Simulation summary

According to HSE06 hybrid DFT, La2Sc3LuO9 in P3m1 (in the unit cell of La2Y3LuO9) has a calculated smallest direct gap of 4.940 eV. At the DFT (PBEsol) level, Be2Zn2S3Se in P3m1 shows an elastic constant C13 of 44.81 GPa, an elastic constant C33 of 173.2 GPa, an elastic constant C44 of 37.38 GPa, a Poisson's ratio (Hill average) of 0.278, a longitudinal speed of sound in a polycrystal of 5.953 km/s and a transverse speed of sound in a polycrystal of 3.300 km/s. At the HSE06 hybrid DFT level, N-niobia shows a shortest distance from O to its first shell of neighbours of 1.736 Å. At the HSE06+D3(BJ) level, Ti3S5Te in P31m (remark: doubtful) shows a calculated smallest direct gap of 0.847 eV.